Simulation summary

Co2WSi3 (space group P-4m2) | SOGGA | volume: 13.2 Å³ per atom
F6Mo (space group #229), at a pressure of 6 GPa | HSE06+D3 | calculated band gap: 6.16 eV
Mn7Os (space group #139) | SevenNet-0 (machine-learned potential) | shear modulus (Hill average): 52.50 GPa | Young's modulus (Hill average): 146.6 GPa | elastic constant C11: 276.3 GPa | elastic constant C12: 224.8 GPa | elastic constant C13: 222.2 GPa | elastic constant C33: 246.0 GPa
NpSeO5, sheet | MACE-MPA-0+D3(BJ) (machine-learned potential) | mean in-plane Young's modulus of the sheet: 23.24 N/m
PtRhV2 (space group #123) | AM05 | density of states within about 0.2 eV of the Fermi level: 0.955 states/eV per atom | mean Fermi velocity: 3.840 10⁵ m/s
Cs2RbRhO6 (space group Fm-3m), +1% biaxial strain in the (001) plane | DFT-LDA (remark: doubtful: the average over energy may be far from the value at the Fermi level itself, and can even change the other way) | density of states within about 0.2 eV of the Fermi level: 1.584 states/eV per atom
HfS2Se2V (space group #164) | r2SCAN+rVV10 | bulk modulus: 37 GPa
benitoite-type BaO9Si4 | DFT (PBEsol) | volume: 12.3 Å³ per atom
PuRh3 (space group #221), (111) in-plane biaxial strain of +3.6%, no out-of-plane cell relaxation | r2SCAN meta-GGA | lowest optical phonon at the zone centre (negative if imaginary): 98.91 cm⁻¹
CuPdSSbSe (space group #36) | SevenNet-0 (machine-learned potential) (remark: without LO-TO splitting) | top optical phonon: 266 cm⁻¹
Li2NaRh3Se6 (space group #148), in the unit cell of NaLi2Rh3S6 | DFT (PBEsol) | mean electron mass: 0.47 electron masses
MgScTi4Ni6 (space group I4/mmm), -2.4% uniaxial strain along [110] | r2SCAN meta-GGA | volume: 13.9 Å³ per atom
MgPd4Zn3 (space group #123) | MACE-MPA-0 (machine-learned potential) | elastic constant C44: 71.36 GPa | Poisson's ratio (Hill average): 0.360 | longitudinal speed of sound in a polycrystal: 4.224 km/s | transverse speed of sound in a polycrystal: 1.978 km/s | elastic Debye temperature: 269.8 K
spinel O4Ti2Zn | DFT (PBEsol) | volume: 10.7 Å³ per atom
AlN3Ti4 (space group #194), (0001)-plane biaxial strain: +1.2% | DFT (PBEsol) | energy relative to the unstrained cell: 4.469 meV/atom | mean in-plane stress, positive in tension: 5.513 GPa
CaCl6KSb (space group #149) | PET-OMat-S (machine-learned potential) | shear modulus (Hill average): 5.16 GPa | Young's modulus (Hill average): 13.63 GPa | elastic constant C11: 27.54 GPa | elastic constant C12: 15.36 GPa | elastic constant C13: 8.16 GPa | elastic constant C33: 11.70 GPa
BiHg3I3 (space group #6), -4.5% strain applied along the [010] axis | r2SCAN meta-GGA | reflectance at 589 nm: 28.11 % | refractive index at 589 nm: 3.069 | refractive index at 193 nm: 1.699 | extinction coefficient at 193 nm: 1.509
C6H12 (space group P21/c) | rVV10 (remark: doubtful) | hole mass (harmonic mean over directions): 2.358 m_e
Li2MgS2Se2Si (space group #5) | DFT (PBEsol) | calculated band gap: 2.70 eV
NbSe4Zr (space group #10), +1.5% strain applied along the [001] axis | GFN1-xTB (tight binding) (remark: doubtful: it relaxed to a cell whose proportions differ from the given one's by over 8%) | volume: 20.9 Å³ per atom
SV (space group #186), +−+− spin arrangement | DFT (PBEsol) | density of states within about 0.4 eV of the Fermi level: 0.900 states/eV per atom | largest spin moment on one atom: 1.912 μB | energy relative to the parallel start: -21.51 meV per V atom
As4B3Bi2Ga3 (space group #156), in the unit cell of Ga3B3As4Sb2 | r2SCAN meta-GGA | mean distance to the nearest neighbour: 2.280 Å | mean distance from the Bi site to its 4 nearest neighbours: 2.425 Å
C6H11NO2 (space group #33), at a pressure of 2 GPa | r2SCAN meta-GGA | mean electron mass: 1.89 electron masses
GaNaO2 (space group #166) | MS2 | calculated band gap: 1.30 eV